| compound | symmetry | system | functional | calculated energy band gap [eV] |
|---|---|---|---|---|
| HfPtSSe₃ | P3m1 | P = 1.5 GPa | hybrid DFT (HSE06) | 0.56 |
| Rh₂Ge | P-62m | - | DFT (PBEsol) | 0.00 |
| HfZrSnSe₆ | P312 | (0001) biaxial strain, ε = -1.5% | B1WC | 0.70 |
| ZrTaC | R3m | lattice parameters set to TiTaC values | hybrid DFT (HSE06) | 0.00 |
| LaScGeO₅ | C2/c | - | rVV10 | 3.82 |
| BeZnSi₂Sb₄ | I-4 | - | AK13 | 1.21 |
| Zn2SSe | P-4m2 | +2.4% biaxial strain in the (001) plane, other dimensions held | hybrid DFT (HSE06) | 2.60 |
| Al7P2As2Sb3 | I-4m2 | - | evGW@r²SCAN | 1.66 |